Calculated properties

## InAlAsSb (R3m), (11-20) surface, 8.7 Å film
DFT (r2SCAN) results
EA: 3.97 eV

## tetragonal Ca1 Ge2 Ni2 (I4/mmm)
DFT-PBEsol results
N(E) within ~0.2 eV of E_F: 0.612 states/eV per atom